Calculated properties

When bis(cyclopentadienyl)dihydridomolybdenum adsorbed on clean C54-TiSi2(001) (1.57 nm² supercell) is calculated with transition-state theory on r2SCAN+rVV10 (remark: not checked against measurements; the adsorbed molecule has a nearly broken bond; the slab has a lower form), the Arrhenius activation energy of molecular desorption (250 °C) is 2.20 eV, the log10 of the prefactor of molecular desorption in s⁻¹ (250 °C) is 18.1, the log10 of the rate constant of molecular desorption in s⁻¹ (150 °C) is -8.1, the log10 of the rate constant of molecular desorption in s⁻¹ (250 °C) is -3.1, the log10 of the rate constant of molecular desorption in s⁻¹ (350 °C) is 0.3 and the log10 of the rate constant of molecular desorption in s⁻¹ (450 °C) is 2.7.